Computed values

The reaction Hf(NMe2)4 → Hf(NMe2)3* + NMe2* (Hf(NMe2)4 = tetrakis(dimethylamido)hafnium) on bare amorphous HfO2 (1.19 nm² cell) was studied in HSE06-D3(BJ)//r²SCAN+rVV10 (remark: not checked against measurements; one patch of a glass that a learned potential made; other bonds change too), where its E(adsorbed products) − E(separated reactants), with the surface annealed equals -4.69 eV.
Within r²SCAN+rVV10//rev-vdW-DF2, the surface reaction RuO(C<sub>6</sub>H<sub>6</sub>)_ads → Ru(C<sub>6</sub>H<sub>6</sub>)_ads + O_ads on single-crystal Ru(0001) (remark: this method puts whole depositions too far uphill) is found to have an energy of reaction with all species adsorbed separately of -0.50 eV.
the elementary step CH<sub>2</sub>CH* → CH<sub>2</sub>C* + H* over the silicon-terminated (021) facet of C49-phase TiSi<sub>2</sub> (axis convention a < c < b) was studied in RPBE//rev-vdW-DF2 (remark: not checked against measurements), where its energy of reaction with all species adsorbed separately equals 0.27 eV.
Within RPBE//rev-vdW-DF2, the step in which adsorbed MoI<sub>2</sub> and adsorbed H react to give adsorbed MoI and adsorbed HI on Mo(321) (remark: this method puts whole depositions too far uphill) is found to have an energy of reaction with all species adsorbed separately of 2.45 eV.
The reaction [C2H3O2]* + Ru(chd)(CO)3 → [C2H3O2]Ru(chd)(CO)2* + CO (Ru(chd)(CO)3 = tricarbonyl(1,3-cyclohexadiene)ruthenium) at a full inhibitor layer of acetic acid (bound by AcOH + NH2* → C2H3O2* + NH3; 4.3 per nm²), less one molecule per cell, on amorphous Si<sub>3</sub>N<sub>4</sub> with 4.3 NH<sub>2</sub> and 4.3 NH per 100 Å² of surface (1.16 nm² cell) was studied in rev-vdW-DF2//r²SCAN+rVV10 (remark: not checked against measurements; its edge-sharing tetrahedra may be unusually reactive; one patch of a glass that a learned potential made; the slab has a lower form), where its ΔE<sub>rxn</sub> (separated reactants → adsorbed products) equals 0.79 eV.
The reaction [C2H5O]* + Hf(NMe2)4 → NMe2* + [C2H5O]Hf(NMe2)3 (Hf(NMe2)4 = tetrakis(dimethylamido)hafnium) at a full inhibitor layer of ethanol (bound by EtOH + OH* → C2H5O* + H2O; 3.4 per nm²) on amorphous MoO<sub>3</sub>, OH coverage 4.1 nm⁻² (native MoOx model) (1.46 nm² cell) was studied in rev-vdW-DF2//r²SCAN+rVV10 (remark: not checked against measurements; one patch of a glass that a learned potential made), where its ΔE<sub>rxn</sub> (separated reactants → adsorbed products) equals -1.69 eV and its reaction energy between isolated reactants and isolated products equals -0.60 eV.
The reaction Si-O + H2O → Si-OH + H-O of one molecule with one Si-O bond in p-OSG (SiCOH) with 2 CH3 per 3 Si (cell composition Si<sub>27</sub>C<sub>18</sub>O<sub>45</sub>H<sub>54</sub>) (at one 1.63 Å bond picked for a low product, with the attacked Si bonded to 3 O and 1 C, and the leaving O to 2 Si at an angle of 160° to the bond) was studied in rev-vdW-DF2 on r²SCAN+rVV10 geometries (remark: the same calculation in r2SCAN+rVV10 missed its lab check on reaction energies; the glass is a bond-switching model), where its energy change on reaction, starting from the free gas and the gas-free glass (negative when favoured) equals -0.37 eV.
Al(CH<sub>3</sub>CH(CH<sub>2</sub>)CH<sub>3</sub>)(Cp)* → Al(Cp)* + CH<sub>3</sub>CH(CH<sub>2</sub>)CH<sub>3</sub>* on Al/Co-terminated CoAl(110) was studied in RPBE//rev-vdW-DF2 (remark: this method puts whole depositions too far uphill; the program warned about an electronic state), where its energy of reaction with all species adsorbed separately equals -0.07 eV.
Within r²SCAN+rVV10//rev-vdW-DF2, Rh(CH<sub>3</sub>)(PF<sub>3</sub>)<sub>2</sub>(ads) → Rh(PF<sub>3</sub>)<sub>2</sub>(ads) + CH<sub>3</sub>(ads) on mixed-terminated (Al/Rh) RhAl(110) (remark: this method puts whole depositions too far uphill) is found to have an energy of reaction with all species adsorbed separately of -0.69 eV.
the surface reaction CHCHCHO_ads → CHCHCO_ads + H_ads on single-crystal Cu(111) was studied in RPBE//rev-vdW-DF2 (remark: not checked against measurements), where its energy of reaction with all species adsorbed separately equals 0.53 eV.
Within optB88-vdW//r²SCAN+rVV10, the reaction Ru(C5H5)* + H2 → RuH* + CpH on amorphous SiO2 with 4.1 OH per nm², carrying the product of O-H* + RuCp2 → O-Ru(C5H5)* + CpH (1.45 nm² cell) (remark: not checked against measurements; one patch of a glass that a learned potential made; the precursor's own reaction is doubtful; the slab has a lower form) is found to have a ΔE<sub>rxn</sub> (separated reactants → adsorbed products) of 0.06 eV, a reaction energy between isolated reactants and isolated products of 4.10 eV, a net reaction energy with reactants and products at infinite separation and the surface annealed of 2.92 eV and a ΔE<sub>des</sub> (gaseous product) of 4.04 eV.
the step in which adsorbed CHCHCHCHCH and adsorbed O react to give adsorbed CHCHCCHCH and adsorbed OH on Ni(111) was studied in r²SCAN+rVV10//rev-vdW-DF2 (remark: not checked against measurements), where its energy of reaction with all species adsorbed separately equals -0.25 eV.
The reaction O-H* + SiH2Cl2 → O-SiH2Cl* + HCl on a-Al<sub>2</sub>O<sub>3</sub> with an OH site density of 7.2 sites/nm² (1.11 nm² cell) was studied in ωB97M-V//r²SCAN+rVV10 (remark: not checked against measurements; one patch of a glass that a learned potential made; other bonds change too; the slab has a lower form), where its ΔE<sub>rxn</sub> (separated reactants → adsorbed products) equals -1.24 eV, its reaction energy between isolated reactants and isolated products equals -0.79 eV and its ΔE<sub>des</sub> (gaseous product) equals 0.45 eV.
scission of surface-bound NH<sub>2</sub>NH into surface-bound NH<sub>2</sub> and NH on W(110) was studied in r²SCAN+rVV10//rev-vdW-DF2 (remark: not checked against measurements), where its energy of reaction with all species adsorbed separately equals -2.59 eV.
Within rev-vdW-DF2 on r²SCAN+rVV10 geometries, the reaction Si-N + H2 → Si-H + H-N of one molecule with one Si-N bond in silicon-rich amorphous SiN:H network in which H makes up 13% of the atoms (Si<sub>52</sub>N<sub>56</sub>H<sub>16</sub> cell) (mean over 3 typical bonds) (remark: the same calculation in r2SCAN+rVV10 missed its lab check on reaction energies; the glass is a bond-switching model; at some sites the attacked bond doesn't fully break) is found to have an energy change on reaction, starting from the free gas and the gas-free glass (negative when favoured) of 1.12 eV.
the elementary step CCHCHCCHC* + * → CHCCHCHC* + C* on Rh(111) was studied in RPBE//rev-vdW-DF2 (remark: not checked against measurements), where its energy of reaction with all species adsorbed separately equals 0.08 eV.